DFT results

Co3Ag2Cu2 (I4mm, No. 107) by SevenNet-l3i5 (machine-learned potential) → ΔH_f 0.21 eV atom⁻¹